Simulation summary

r²SCAN+rVV10, from the Fermi surface run on VLaGe3 [P63/mmc] finished: mean plasma frequency = 0.74 eV
GGA-PBEsol run on Pb2Hg2Ba [I4/mmm] finished: highest zone-centre line's slope with pressure = 6.28 cm⁻¹ per GPa, highest zone-centre line's Grüneisen parameter = 2.09, highest Raman-active line's slope with pressure = 6.28 cm⁻¹ per GPa, least Grüneisen parameter of a zone-centre line above 50 cm⁻¹ = 1.73, bulk modulus under hydrostatic pressure = 43 GPa, highest vibration at Γ, without the longitudinal shift = 128 cm⁻¹